Calculated properties

Task: estimate the r2SCAN meta-GGA result for a Ge dangling bond (backed by three Ge) near the interface of GeO2 on Ge(001) (1.5 Å into the Ge from interface 2, total charge 0, reaction: Ge-H → bare Ge + H in a nearby bond) (remark: one path at one site in one model; only H's modes are counted; not checked against measurements).
Answer: zero-point energy of the transition state minus that of the reactant state, with hydrogen -0.058 eV, zero-point energy correction to the forward activation energy, with deuterium -0.041 eV, ΔZPE of the reverse barrier with hydrogen -0.039 eV, ΔE_ZPE,rev (D) -0.027 eV, ΔE_ZPE (reaction, H) -0.020 eV and zero-point energy correction to the reaction energy, with deuterium -0.014 eV

Q: What does r2SCAN meta-GGA give for normal Si-O bond near the interface of a-SiO₂ on a-InGaZnO₄ (0.4 Å into the amorphous InGaZnO4 from interface 1, total charge 0, reaction: Si-O + H2 → Si-H + H-O) (remark: one path at one site in one model; only H's modes are counted; not checked against measurements)?
A: The zero-point energy of the transition state minus that of the reactant state, with hydrogen is -0.014 eV, the zero-point energy correction to the forward activation energy, with deuterium is -0.010 eV, the ΔZPE of the reverse barrier with hydrogen is -0.121 eV, the ΔE_ZPE,rev (D) is -0.085 eV, the ΔE_ZPE (reaction, H) is 0.107 eV and the zero-point energy correction to the reaction energy, with deuterium is 0.076 eV.

Q: What does r2SCAN meta-GGA give for an O vacancy near the interface of amorphous Al2O3 on amorphous InGaZn4O7 (1.4 Å into the amorphous InGaZn4O7 from interface 2, total charge +2, reaction: H in the O vacancy + H on a nearby anion → the vacancy + H2) (remark: one path at one site in one model; only H's modes are counted; not checked against measurements)?
A: The zero-point energy of the transition state minus that of the reactant state, with hydrogen is -0.160 eV, the zero-point energy correction to the forward activation energy, with deuterium is -0.113 eV, the ΔZPE of the reverse barrier with hydrogen is -0.049 eV, the ΔE_ZPE,rev (D) is -0.035 eV, the ΔE_ZPE (reaction, H) is -0.111 eV and the zero-point energy correction to the reaction energy, with deuterium is -0.078 eV.

Task: estimate the r2SCAN meta-GGA result for a Si dangling bond (backed by three Si, a centre of the Pb family) near the interface of SiO2 on Si(110) (0.9 Å into the Si from interface 1, total charge 0, reaction: Si• + HF → Si-F + H) (remark: one path at one site in one model; the released atom ends up bonded, not free; only H's modes are counted; not checked against measurements).
Answer: zero-point energy of the transition state minus that of the reactant state, with hydrogen -0.236 eV, zero-point energy correction to the forward activation energy, with deuterium -0.167 eV, ΔZPE of the reverse barrier with hydrogen -0.091 eV, ΔE_ZPE,rev (D) -0.065 eV, ΔE_ZPE (reaction, H) -0.145 eV and zero-point energy correction to the reaction energy, with deuterium -0.102 eV

Q: What does r2SCAN meta-GGA give for a Si dangling bond (backed by two Si and one Ge, a model of the Pb1 centre) near the interface of SiO2 on Si0.75Ge0.25(001) strained to Si (1.0 Å into the Si0.75Ge0.25 from interface 1, total charge 0, reaction: Si-H + H2O → Si-OH + H2) (remark: one path at one site in one model; the products have a lower arrangement; only H's modes are counted; not checked against measurements)?
A: The zero-point energy of the transition state minus that of the reactant state, with hydrogen is -0.141 eV, the zero-point energy correction to the forward activation energy, with deuterium is -0.100 eV, the ΔZPE of the reverse barrier with hydrogen is -0.034 eV, the ΔE_ZPE,rev (D) is -0.024 eV, the ΔE_ZPE (reaction, H) is -0.107 eV and the zero-point energy correction to the reaction energy, with deuterium is -0.076 eV.

Q: What does r2SCAN meta-GGA give for a-HfO₂/a-In₃GaZn₂O₈ interface with a nearby oxygen vacancy (2.0 Å into the amorphous In3GaZn2O8 from interface 2, total charge +1, reaction: H in the O vacancy → the vacancy + H on a nearby anion) (remark: one path at one site in one model; may include a change elsewhere in the stack; an end point may not be fully relaxed; only H's modes are counted; not checked against measurements)?
A: The zero-point energy of the transition state minus that of the reactant state, with hydrogen is -0.061 eV, the zero-point energy correction to the forward activation energy, with deuterium is -0.043 eV, the ΔZPE of the reverse barrier with hydrogen is -0.184 eV, the ΔE_ZPE,rev (D) is -0.130 eV, the ΔE_ZPE (reaction, H) is 0.123 eV and the zero-point energy correction to the reaction energy, with deuterium is 0.087 eV.

Q: What does r2SCAN meta-GGA give for an O-vacancy center near the dielectric/semiconductor interface of HfO₂/SiO₂/s-Si₀.₇₅Ge₀.₂₅(001) (strained to Si) (2.6 Å into the amorphous SiO2 from interface 1, the upper (001) face of Si0.75Ge0.25 against SiO2, total charge 0, reaction: among the atoms of Si-Si + H2, a step that breaks H-H and forms Hf-O, Si-H and Si-H) (remark: one path at one site in one model; a more direct path may be much lower; the reactants have a lower arrangement; only H's modes are counted; not checked against measurements)?
A: The zero-point energy of the transition state minus that of the reactant state, with hydrogen is 0.005 eV, the zero-point energy correction to the forward activation energy, with deuterium is 0.004 eV, the ΔZPE of the reverse barrier with hydrogen is -0.117 eV, the ΔE_ZPE,rev (D) is -0.083 eV, the ΔE_ZPE (reaction, H) is 0.122 eV and the zero-point energy correction to the reaction energy, with deuterium is 0.087 eV.

Q: What does r2SCAN meta-GGA give for Si dangling bond with two Si and one O back bonds near the Si(001)/HfSiO₄ interface (0.7 Å into the Si from interface 1, the upper (001) face of Si against HfSiO4, total charge 0, reaction: Si• + H2 → Si-H + H) (remark: one path at one site in one model; the released atom ends up bonded, not free; the products have a lower arrangement; only H's modes are counted; the same calculation in HSE06 missed its lab check)?
A: The zero-point energy of the transition state minus that of the reactant state, with hydrogen is -0.115 eV, the zero-point energy correction to the forward activation energy, with deuterium is -0.081 eV, the ΔZPE of the reverse barrier with hydrogen is -0.166 eV, the ΔE_ZPE,rev (D) is -0.118 eV, the ΔE_ZPE (reaction, H) is 0.051 eV and the zero-point energy correction to the reaction energy, with deuterium is 0.036 eV.

Task: estimate the r2SCAN meta-GGA result for an O vacancy near the interface of amorphous Al2O3 on β-Ga2O3(-201) (1.1 Å into the amorphous Al2O3 from interface 1, total charge +2, reaction: H in the O vacancy + H on a nearby anion → the vacancy + H2) (remark: one path at one site in one model; the reactants have a lower arrangement; the products have a lower arrangement; only H's modes are counted; not checked against measurements).
Answer: zero-point energy of the transition state minus that of the reactant state, with hydrogen -0.117 eV, zero-point energy correction to the forward activation energy, with deuterium -0.083 eV, ΔZPE of the reverse barrier with hydrogen -0.030 eV, ΔE_ZPE,rev (D) -0.021 eV, ΔE_ZPE (reaction, H) -0.087 eV and zero-point energy correction to the reaction energy, with deuterium -0.062 eV

Q: What does r2SCAN meta-GGA give for a Si dangling bond (backed by three O) near the interface of SiO2 on the polar faces of 4H-SiC (4.6 Å into the amorphous SiO2 from interface 1, the Si face, (0001), of 4H-SiC against SiO2, total charge 0, reaction: Si-F + H2O → Si-OH + HF) (remark: one path at one site in one model; a higher saddle may be missing; only H's modes are counted, with one too many at the saddle; not checked against measurements)?
A: The zero-point energy of the transition state minus that of the reactant state, with hydrogen is 0.008 eV, the zero-point energy correction to the forward activation energy, with deuterium is 0.006 eV, the ΔZPE of the reverse barrier with hydrogen is 0.035 eV, the ΔE_ZPE,rev (D) is 0.025 eV, the ΔE_ZPE (reaction, H) is -0.027 eV and the zero-point energy correction to the reaction energy, with deuterium is -0.019 eV.

Q: What does r2SCAN meta-GGA give for an N dangling bond (backed by two Ga and one Al) near the interface of Si3N4 on the polar faces of Al0.25Ga0.75N (0.8 Å into the Al0.25Ga0.75N from interface 2, the N face, (000-1), of Al0.25Ga0.75N against Si3N4, total charge +1, reaction: N-H + H on an anion → bare N + H2) (remark: one path at one site in one model; an end point may not be fully relaxed; the path dips below its start; more than one step, with one saddle converged; a lower spin state wasn't relaxed; only H's modes are counted; not checked against measurements)?
A: The zero-point energy of the transition state minus that of the reactant state, with hydrogen is -0.317 eV, the zero-point energy correction to the forward activation energy, with deuterium is -0.224 eV, the ΔZPE of the reverse barrier with hydrogen is -0.069 eV, the ΔE_ZPE,rev (D) is -0.048 eV, the ΔE_ZPE (reaction, H) is -0.248 eV and the zero-point energy correction to the reaction energy, with deuterium is -0.176 eV.

Task: estimate the r2SCAN meta-GGA result for non-defect O atom near the interface of a-InGaZnO₄ with an a-Al₂O₃ overlayer (3.8 Å into the amorphous InGaZnO4 from interface 1, total charge +1, reaction: O-H → H on another O, sought towards the channel's middle) (remark: one path at one site in one model; the reactants have a lower arrangement; only H's modes are counted, with one too many at the saddle; not checked against measurements).
Answer: zero-point energy of the transition state minus that of the reactant state, with hydrogen -0.092 eV, zero-point energy correction to the forward activation energy, with deuterium -0.065 eV, ΔZPE of the reverse barrier with hydrogen -0.102 eV, ΔE_ZPE,rev (D) -0.072 eV, ΔE_ZPE (reaction, H) 0.010 eV and zero-point energy correction to the reaction energy, with deuterium 0.007 eV

Task: estimate the r2SCAN meta-GGA result for a Sb_2O≡Ga• centre near the interface of Al₂O₃ on Ga-terminated GaSb(001) (0.2 Å into the GaSb from interface 1, the upper cation-terminated (001) face of GaSb against Al2O3, total charge 0, reaction: Ga• + H2 → Ga-H + H) (remark: one path at one site in one model; the released atom ends up bonded, not free; the products have a lower arrangement; only H's modes are counted; not checked against measurements).
Answer: zero-point energy of the transition state minus that of the reactant state, with hydrogen -0.089 eV, zero-point energy correction to the forward activation energy, with deuterium -0.063 eV, ΔZPE of the reverse barrier with hydrogen -0.072 eV, ΔE_ZPE,rev (D) -0.051 eV, ΔE_ZPE (reaction, H) -0.017 eV and zero-point energy correction to the reaction energy, with deuterium -0.012 eV

Q: What does r2SCAN meta-GGA give for an AsGaIn≡As• centre near the interface of Al₂O₃ on As-terminated In₀.₅Ga₀.₅As(001) (1.3 Å into the In0.5Ga0.5As from interface 1, the upper As-terminated (001) face of In0.5Ga0.5As against Al2O3, total charge 0, reaction: As• + H2 → As-H + H) (remark: one path at one site in one model; the released atom ends up bonded, not free; the reactants have a lower arrangement; the products have a lower arrangement; only H's modes are counted; not checked against measurements)?
A: The zero-point energy of the transition state minus that of the reactant state, with hydrogen is -0.163 eV, the zero-point energy correction to the forward activation energy, with deuterium is -0.116 eV, the ΔZPE of the reverse barrier with hydrogen is -0.149 eV, the ΔE_ZPE,rev (D) is -0.106 eV, the ΔE_ZPE (reaction, H) is -0.014 eV and the zero-point energy correction to the reaction energy, with deuterium is -0.010 eV.

Q: What does r2SCAN meta-GGA give for a silicon dangling bond back-bonded to three silicon atoms near the interface of Al₂O₃ with Si(001) (0.9 Å into the Si from interface 1, the upper (001) face of Si against Al2O3, total charge 0, reaction: Si-H + H2O → Si-OH + H2) (remark: one path at one site in one model; a route with other bond changes is lower; only H's modes are counted; not checked against measurements)?
A: The zero-point energy of the transition state minus that of the reactant state, with hydrogen is -0.161 eV, the zero-point energy correction to the forward activation energy, with deuterium is -0.114 eV, the ΔZPE of the reverse barrier with hydrogen is -0.044 eV, the ΔE_ZPE,rev (D) is -0.031 eV, the ΔE_ZPE (reaction, H) is -0.117 eV and the zero-point energy correction to the reaction energy, with deuterium is -0.083 eV.

Q: What does r2SCAN meta-GGA give for an O-vacancy defect close to the Al₂O₃ (amorphous)/ZnO(11-20) heterointerface (0.5 Å into the ZnO from interface 1, total charge 0, reaction: the O vacancy + H2 → 2 H on its cations) (remark: one path at one site in one model; the H2 is bound to the site; only H's modes are counted; not checked against measurements)?
A: The zero-point energy of the transition state minus that of the reactant state, with hydrogen is -0.123 eV, the zero-point energy correction to the forward activation energy, with deuterium is -0.087 eV, the ΔZPE of the reverse barrier with hydrogen is -0.071 eV, the ΔE_ZPE,rev (D) is -0.051 eV, the ΔE_ZPE (reaction, H) is -0.051 eV and the zero-point energy correction to the reaction energy, with deuterium is -0.036 eV.

Q: What does r2SCAN meta-GGA give for normal Al-O bond near the interface of a-ZrO₂ on a-Al₂O₃ (1.0 Å into the amorphous Al2O3 from interface 1, total charge 0, reaction: among the atoms of Al-O + HF, a step that breaks Zr-F, Zr-F, O-Al, O-H and Al-O and forms O-H, Al-F and Al-F) (remark: one path at one site in one model; a more direct path may be much lower; an end point may not be fully relaxed; only H's modes are counted, with one too many at the saddle; not checked against measurements)?
A: The zero-point energy of the transition state minus that of the reactant state, with hydrogen is 0.019 eV, the zero-point energy correction to the forward activation energy, with deuterium is 0.013 eV, the ΔZPE of the reverse barrier with hydrogen is 0.008 eV, the ΔE_ZPE,rev (D) is 0.006 eV, the ΔE_ZPE (reaction, H) is 0.011 eV and the zero-point energy correction to the reaction energy, with deuterium is 0.008 eV.

Q: What does r2SCAN meta-GGA give for non-defect O atom near the interface of a-InGaZnO₄ with an a-HfO₂ overlayer (0.8 Å into the amorphous HfO2 from interface 1, total charge +1, reaction: O-H → H on another O, sought towards the channel's middle) (remark: one path at one site in one model; the products have a lower arrangement; only H's modes are counted; not checked against measurements)?
A: The zero-point energy of the transition state minus that of the reactant state, with hydrogen is -0.133 eV, the zero-point energy correction to the forward activation energy, with deuterium is -0.094 eV, the ΔZPE of the reverse barrier with hydrogen is -0.144 eV, the ΔE_ZPE,rev (D) is -0.102 eV, the ΔE_ZPE (reaction, H) is 0.012 eV and the zero-point energy correction to the reaction energy, with deuterium is 0.008 eV.

Task: estimate the r2SCAN meta-GGA result for an O vacancy near the interface of orthorhombic Hf0.5Zr0.5O2(100) on amorphous SiO2 (1.8 Å into the amorphous SiO2 from interface 1, total charge 0, reaction: Si-Si + H2 → Si-H + H-Si) (remark: one path at one site in one model; the products have a lower arrangement; only H's modes are counted; not checked against measurements).
Answer: zero-point energy of the transition state minus that of the reactant state, with hydrogen 0.015 eV, zero-point energy correction to the forward activation energy, with deuterium 0.011 eV, ΔZPE of the reverse barrier with hydrogen -0.115 eV, ΔE_ZPE,rev (D) -0.081 eV, ΔE_ZPE (reaction, H) 0.130 eV and zero-point energy correction to the reaction energy, with deuterium 0.092 eV

Q: What does r2SCAN meta-GGA give for a regular Hf-O bond near the interface of amorphous HfO2 on amorphous InGaZn4O7 (1.7 Å into the amorphous HfO2 from interface 2, total charge 0, reaction: Hf-O + H2 → Hf-H + H-O) (remark: one path at one site in one model; only H's modes are counted, with one too many at the saddle; not checked against measurements)?
A: The zero-point energy of the transition state minus that of the reactant state, with hydrogen is -0.058 eV, the zero-point energy correction to the forward activation energy, with deuterium is -0.041 eV, the ΔZPE of the reverse barrier with hydrogen is -0.114 eV, the ΔE_ZPE,rev (D) is -0.081 eV, the ΔE_ZPE (reaction, H) is 0.056 eV and the zero-point energy correction to the reaction energy, with deuterium is 0.040 eV.

Task: estimate the r2SCAN meta-GGA result for near-interface V_N, Si₃N₄ on the polar faces of GaN (1.5 Å into the amorphous Si3N4 from interface 1, the Ga face, (0001), of GaN against Si3N4, total charge +2, reaction: H in the N vacancy → the vacancy + H on a nearby anion) (remark: one path at one site in one model; only H's modes are counted; not checked against measurements).
Answer: zero-point energy of the transition state minus that of the reactant state, with hydrogen -0.092 eV, zero-point energy correction to the forward activation energy, with deuterium -0.065 eV, ΔZPE of the reverse barrier with hydrogen -0.191 eV, ΔE_ZPE,rev (D) -0.135 eV, ΔE_ZPE (reaction, H) 0.099 eV and zero-point energy correction to the reaction energy, with deuterium 0.070 eV

Q: What does r2SCAN meta-GGA give for normal Hf-O bond near the interface of a-HfO₂ on a-In₂O₃ (2.0 Å into the amorphous HfO2 from interface 1, total charge 0, reaction: Hf-O + H2 → Hf-H + H-O) (remark: one path at one site in one model; may include a change elsewhere in the stack; only H's modes are counted; not checked against measurements)?
A: The zero-point energy of the transition state minus that of the reactant state, with hydrogen is -0.062 eV, the zero-point energy correction to the forward activation energy, with deuterium is -0.044 eV, the ΔZPE of the reverse barrier with hydrogen is -0.114 eV, the ΔE_ZPE,rev (D) is -0.080 eV, the ΔE_ZPE (reaction, H) is 0.052 eV and the zero-point energy correction to the reaction energy, with deuterium is 0.036 eV.

Task: estimate the r2SCAN meta-GGA result for an As dangling bond (backed by two Ga and one As) near the interface of Al2O3 on As-terminated GaAs(001) (1.2 Å into the GaAs from interface 1, the upper As-terminated (001) face of GaAs against Al2O3, total charge 0, reaction: As• + H2 → As-H + H) (remark: one path at one site in one model; a route with other bond changes is lower; the released atom ends up bonded, not free; only H's modes are counted; not checked against measurements).
Answer: zero-point energy of the transition state minus that of the reactant state, with hydrogen -0.093 eV, zero-point energy correction to the forward activation energy, with deuterium -0.066 eV, ΔZPE of the reverse barrier with hydrogen -0.079 eV, ΔE_ZPE,rev (D) -0.056 eV, ΔE_ZPE (reaction, H) -0.014 eV and zero-point energy correction to the reaction energy, with deuterium -0.010 eV

Q: What does r2SCAN+rVV10 give for an O vacancy near the interface of amorphous Al2O3 on monolayer MoS2 (1.5 Å into the amorphous Al2O3 from interface 1, total charge +1, reaction: H in the O vacancy → the vacancy + H on a nearby anion) (remark: one path at one site in one model; only H's modes are counted; not checked against measurements)?
A: The zero-point energy of the transition state minus that of the reactant state, with hydrogen is -0.052 eV, the zero-point energy correction to the forward activation energy, with deuterium is -0.037 eV, the ΔZPE of the reverse barrier with hydrogen is -0.142 eV, the ΔE_ZPE,rev (D) is -0.101 eV, the ΔE_ZPE (reaction, H) is 0.090 eV and the zero-point energy correction to the reaction energy, with deuterium is 0.064 eV.

Q: What does r2SCAN meta-GGA give for a Ga dangling bond (backed by three N) near the interface of SiO2 on the polar faces of GaN (0.7 Å into the GaN from interface 1, the Ga face, (0001), of GaN against SiO2, total charge 0, reaction: Ga• + NH3 → Ga-NH2 + H) (remark: one path at one site in one model; the released atom ends up bonded, not free; only H's modes are counted, with one too many at the saddle; not checked against measurements)?
A: The zero-point energy of the transition state minus that of the reactant state, with hydrogen is -0.175 eV, the zero-point energy correction to the forward activation energy, with deuterium is -0.124 eV, the ΔZPE of the reverse barrier with hydrogen is -0.036 eV, the ΔE_ZPE,rev (D) is -0.025 eV, the ΔE_ZPE (reaction, H) is -0.139 eV and the zero-point energy correction to the reaction energy, with deuterium is -0.098 eV.

Q: What does r2SCAN meta-GGA give for oxygen vacancy near the Si₄O₅N₂/Si(001) interface (0.3 Å into the amorphous Si4O5N2 from interface 1, total charge 0, reaction: Si-Si + H2 → Si-H + H-Si) (remark: one path at one site in one model; only H's modes are counted; not checked against measurements)?
A: The zero-point energy of the transition state minus that of the reactant state, with hydrogen is -0.016 eV, the zero-point energy correction to the forward activation energy, with deuterium is -0.012 eV, the ΔZPE of the reverse barrier with hydrogen is -0.100 eV, the ΔE_ZPE,rev (D) is -0.071 eV, the ΔE_ZPE (reaction, H) is 0.083 eV and the zero-point energy correction to the reaction energy, with deuterium is 0.059 eV.

Task: estimate the r2SCAN meta-GGA result for a-Al₂O₃/a-InGa₃Zn₂O₈ interface with a nearby oxygen vacancy (1.1 Å into the amorphous InGa3Zn2O8 from interface 1, total charge +2, reaction: H in the O vacancy + H on a nearby anion → the vacancy + H2) (remark: one path at one site in one model; the reactants have a lower arrangement; only H's modes are counted; not checked against measurements).
Answer: zero-point energy of the transition state minus that of the reactant state, with hydrogen -0.100 eV, zero-point energy correction to the forward activation energy, with deuterium -0.071 eV, ΔZPE of the reverse barrier with hydrogen 0.025 eV, ΔE_ZPE,rev (D) 0.018 eV, ΔE_ZPE (reaction, H) -0.125 eV and zero-point energy correction to the reaction energy, with deuterium -0.089 eV

Task: estimate the r2SCAN meta-GGA result for a regular Al-O bond near the interface of amorphous Al2O3 on amorphous SiO2 (0.6 Å into the amorphous Al2O3 from interface 1, total charge 0, reaction: Al-O + H2 → Al-H + H-O) (remark: one path at one site in one model; only H's modes are counted, with one too many at the saddle; not checked against measurements).
Answer: zero-point energy of the transition state minus that of the reactant state, with hydrogen 0.007 eV, zero-point energy correction to the forward activation energy, with deuterium 0.005 eV, ΔZPE of the reverse barrier with hydrogen -0.103 eV, ΔE_ZPE,rev (D) -0.073 eV, ΔE_ZPE (reaction, H) 0.109 eV and zero-point energy correction to the reaction energy, with deuterium 0.077 eV

Q: What does r2SCAN meta-GGA give for a-HfO₂/a-InGa₃Zn₂O₈ interface with a nearby oxygen vacancy (6.3 Å into the amorphous InGa3Zn2O8 from interface 1, total charge +2, reaction: H in the O vacancy + H on a nearby anion → the vacancy + H2) (remark: one path at one site in one model; the H2 is bound to the site; a doubtful saddle; the end was held apart, and is no minimum; no saddle lies above both ends; only H's modes are counted; not checked against measurements)?
A: The zero-point energy of the transition state minus that of the reactant state, with hydrogen is -0.115 eV, the zero-point energy correction to the forward activation energy, with deuterium is -0.081 eV, the ΔZPE of the reverse barrier with hydrogen is 0.000 eV, the ΔE_ZPE,rev (D) is 0.000 eV, the ΔE_ZPE (reaction, H) is -0.115 eV and the zero-point energy correction to the reaction energy, with deuterium is -0.081 eV.

Q: What does r2SCAN meta-GGA give for a germanium dangling bond back-bonded to three germanium atoms near the interface of Al₂O₃ with Ge(001) (0.7 Å into the Ge from interface 1, the upper (001) face of Ge against Al2O3, total charge +1, reaction: Ge-H → bare Ge + H in a nearby bond) (remark: one path at one site in one model; the bonds that change differ from those named; an end point may not be fully relaxed; more than one step, with one saddle converged; the path dips below its start; only H's modes are counted, with one too many at the saddle; not checked against measurements)?
A: The zero-point energy of the transition state minus that of the reactant state, with hydrogen is -0.011 eV, the zero-point energy correction to the forward activation energy, with deuterium is -0.008 eV, the ΔZPE of the reverse barrier with hydrogen is -0.010 eV, the ΔE_ZPE,rev (D) is -0.007 eV, the ΔE_ZPE (reaction, H) is -0.001 eV and the zero-point energy correction to the reaction energy, with deuterium is -0.001 eV.